First-principles data

HSE06 gives an O vacancy with added 2 H near the interface of amorphous HfO2 on amorphous In2O3 (2.0 Å into the amorphous HfO2 from interface 1) (remark: one site in one model; includes a wider rearrangement of the stack; a lower structure may be missing; the passivant doesn't stay bonded at the defect; not checked against measurements) a binding energy, positive = bound, referenced to 2 separate H interstitial atoms 5.4 Å into the amorphous HfO₂, at EF = EV(a-In₂O₃) of 0.53 eV and a binding energy of 2 H atoms relative to separate interstitials 5.4 Å into amorphous HfO₂ (positive if bound), Fermi level at the amorphous In₂O₃ conduction-band edge of 0.53 eV.